rutile GeO2 (P42/mnm), Ce on Ge's site | r2SCAN with HSE06 band edges + a polaron self-interaction correction (remark: such peaks were too low in GaN; not checked against measurements) | emission peak energy for radiative electron capture in charge state +1 2.33 eV
HfO2 (Pca21), C on Hf's site | r2SCAN with HSE06 band edges (remark: a charge may not be stable; such peaks were too low in GaN) | vertical emission energy for radiative hole capture by the -3 state 3.38 eV
hexagonal BN, Ru_B | r2SCAN+rVV10 with HSE06 band edges (remark: such peaks were too low in GaN) | vertical emission energy for radiative hole capture by the -1 state 2.63 eV
O2Zr (No. 137), Si_i | r2SCAN with HSE06 band edges (remark: a lower state may be missing; the guest may have taken a host atom's site; such peaks were too low in GaN) | vertical emission energy for radiative hole capture by the 0 state 3.76 eV
AlSb (No. 216), Na_Al | r2SCAN+rVV10 with HSE06 band edges (remark: such peaks were too low in GaN) | vertical emission energy for radiative hole capture by the -2 state 0.72 eV
beta-N4Si3, Cd_Si | r2SCAN with HSE06 band edges + a polaron self-interaction correction (remark: such peaks were too low in GaN) | emission peak energy for radiative electron capture in charge state -1 3.14 eV
Al7GaN8 (No. 8), Hf_Al, ordered-alloy cell, site 4b, N coordination number 4, mean interatomic distance to these N atoms 1.89 Å | r2SCAN with HSE06 band edges + a polaron self-interaction correction (remark: such peaks were too low in GaN; this method missed its lab check on levels) | vertical emission energy for radiative hole capture by the 0 state 3.52 eV
rutile O2Ti, Nb_Ti | r2SCAN with HSE06 band edges + a polaron self-interaction correction (remark: such peaks were too low in GaN; this method missed its lab check on levels) | vertical emission energy for radiative hole capture by the 0 state 2.55 eV
4H-SiC (P63mc), interstitial P | r2SCAN with HSE06 band edges (remark: a lower state may be missing; an unsure finite-size correction; such peaks were too low in GaN) | emission peak energy for radiative electron capture in charge state +3 0.98 eV
ZrSiO4 (I41/amd), interstitial Na | r2SCAN with HSE06 band edges (remark: a lower state may be missing; such peaks were too low in GaN) | vertical emission energy for radiative hole capture by the 0 state 5.05 eV
ferroelectric LiNbO3 (No. 161), In_Nb | r2SCAN with HSE06 band edges + a polaron self-interaction correction (remark: such peaks were too low in GaN) | emission peak energy for radiative electron capture in charge state -1 2.27 eV
HfO4Zr (No. 4), As_Hf, chemically ordered alloy | r2SCAN with HSE06 band edges (remark: such peaks were too low in GaN; this method missed its lab check on levels) | emission peak energy for radiative electron capture in charge state +1 0.98 eV
Al7N8Sc (No. 8), W_i, chemically ordered alloy | r2SCAN with HSE06 band edges (remark: a lower state may be missing; such peaks were too low in GaN) | vertical emission energy for radiative hole capture by the +1 state 2.38 eV
α-As2Se3, Sb_Se, site 4e (2 × As, mean bond length 2.45 Å) | r2SCAN+rVV10 with HSE06 band edges (remark: such peaks were too low in GaN; this method missed its lab check on levels) | vertical emission energy for radiative hole capture by the -1 state 0.88 eV
YAl3N4 (Cm), As on N's site, an ordered alloy, on the 2a site with 4 Al neighbours at a mean 2.02 Å | r2SCAN with HSE06 band edges (remark: a lower state may be missing; a charge may not be stable; such peaks were too low in GaN) | emission peak energy for radiative electron capture in charge state +1 2.27 eV
rutile F2Mg, S_F | r2SCAN with HSE06 band edges (remark: such peaks were too low in GaN; this method missed its lab check on levels) | vertical emission energy for radiative hole capture by the -1 state 3.66 eV
CaF2 (No. 225), Ti_Ca | r2SCAN with HSE06 band edges (remark: such peaks were too low in GaN; this method missed its lab check on levels) | emission peak energy for radiative electron capture in charge state +2 3.74 eV
2H-S2W (No. 194), La_W | r2SCAN+rVV10 with HSE06 band edges (remark: the carriers may be the host's own; not converged with the cell's size; such peaks were too low in GaN; this method missed its lab check on levels) | emission peak energy for radiative electron capture in charge state 0 1.14 eV
tetragonal O3PbTi (No. 99), C_O, substitutional on Wyckoff letter c (multiplicity 2), titanium coordination number 2, mean neighbour distance 1.97 Å | r2SCAN with HSE06 band edges (remark: such peaks were too low in GaN) | emission peak energy for radiative electron capture in charge state -1 0.81 eV
2H-MoS2 (P63/mmc), In on Mo's site | r2SCAN+rVV10 with HSE06 band edges (remark: a lower state may be missing; such peaks were too low in GaN; this method missed its lab check on levels) | emission peak energy for radiative electron capture in charge state 0 0.92 eV
CuAu-ordered AlAs2Ga (No. 115), Cr_Ga, chemically ordered alloy | r2SCAN with HSE06 band edges (remark: such peaks were too low in GaN; this method missed its lab check on levels) | vertical emission energy for radiative hole capture by the -1 state 0.90 eV
Al2MgO4 spinel, Be_Al | r2SCAN with HSE06 band edges + a polaron self-interaction correction (remark: such peaks were too low in GaN; this method missed its lab check on levels) | emission peak energy for radiative electron capture in charge state 0 3.50 eV
α-Ga2O3 (No. 167), As_Ga | r2SCAN with HSE06 band edges (remark: such peaks were too low in GaN) | vertical emission energy for radiative hole capture by the 0 state 2.01 eV
Si2ON2 (Cmc21), vanadium (V, which isn't a vacancy) on Si's site | r2SCAN with HSE06 band edges (remark: such peaks were too low in GaN; this method missed its lab check on levels) | vertical emission energy for radiative hole capture by the -1 state 2.78 eV